Calculated properties

Formula & Space group & Case & observed & Theory & Formation energy per atom [eV/atom] \\
\hline
S$_4$SiSr$_2$ & Pnma & - & - & r2SCANh & -1.82 \\
HfNi$_2$Si$_3$Ta$_2$ & Cmcm & - & - & PBE & -0.73 \\
MnNbO$_4$ & C2/m & - & - & r2SCAN+U & -2.58 \\
FeLa$_2$N$_5$Re & P4/mmm & - & - & r²SCAN & -0.92 \\
AsFeNi & P4/nmm & - & - & r²SCAN & -0.12 \\
MnO$_4$Tl$_2$ & C2/m & - & - & r2SCAN+rVV10 & -1.27 \\
F$_{11}$Ge$_2$Tl$_3$ & Immm & - & - & r²SCAN & -2.46 \\
hexagonal antiperovskite Ba$_3$BiN & - & - & - & r2SCAN+rVV10 & -1.09 \\
F$_{15}$Mn$_4$ & C2 & - & - & PBE+U & -2.47 \\
Ta6Os3Cu & P4/mmm & - & - & PBE & -0.18 \\
AsCrMg & P4/nmm & - & - & r²SCAN & -0.32 \\
Au$_2$Lu$_2$Sn & P4$_2$/mnm & - & - & r²SCAN & -0.87 \\
Ba$_3$ClH$_5$ & R3m & - & - & r2SCAN+rVV10 & -1.02 \\
alpha-divanadium carbide & - & - & V2C (phase not stated): formation enthalpy = -147.5 kJ/mol, or -0.5096 eV/atom (298 K) & r²SCAN & -0.56 \\
H$_2$SiTe & P2$_1$/c & - & - & r2SCAN+D4 & -0.02 \\
Sr2LuF7 & I4mm & - & - & r²SCAN & -4.23 \\
F$_8$Lu$_2$Yb & Cm & - & - & HSE06 & -4.12 \\
WOF4 & P4/n & no spin & WOF4 (C2/m): formation enthalpy = -1414.5 kJ/mol (298 K) & r2SCAN+U+rVV10 & -2.70 \\
CoTi2S4 & Fd-3m & - & - & r²SCAN & -1.31 \\
FeO$_6$Se$_2$Tl & R3 & - & - & PBE & -0.89 \\
potassium perrhenate & I$\bar{4}$2m & - & KReO4 (I41/a): formation enthalpy = -1104 kJ/mol (298.15 K) & r²SCAN & -2.01 \\
ZrVNiB6 & Pmma & - & - & r²SCAN & -0.65 \\
CrFeNaO$_5$ & C2/c & - & - & r²SCAN & -1.85 \\
Cs2Mn3O4 & Ibam & - & - & r2SCAN+rVV10 & -1.78 \\